DFT-PBEsol predicts that Ga$_{3}$PSb$_{2}$ (space group No. 119) has a volume per atom of 25.5 Å³ per atom.